DFT results

formula & space group & functional & remark & highest zone-center phonon [cm⁻¹] \\
\hline
monoclinic AgNaF$_{2}$ & P2$_{1}$/m & r2SCAN+D3(BJ) & without LO-TO splitting & 317 \\
RhPt2 & Immm & DFT-HSE06 & without LO-TO splitting & 181 \\